Calculated properties

ordered AlP$_{0.5}$Sb$_{0.5}$ [#26] was studied in PBEsol, where its atomic volume equals 24.4 A^3/atom.

BeCdSeTe [#25] ((100) biaxial strain, ε = +1%) was studied in r2SCAN+D3(BJ), where its atomic volume equals 25.3 A^3/atom.

Within rev-vdW-DF2, GaBNAs [#187] ((0001) biaxial strain, ε = -1%) is found to have a strain energy per atom of 5.606 meV/atom and a half-trace of the in-plane stress tensor (compression negative) of -5.282 GPa.

Within r2SCAN, Zn4S3Te [R3m] (-1.5% uniaxial strain along [0001]) is found to have an atomic volume of 21.5 A^3/atom.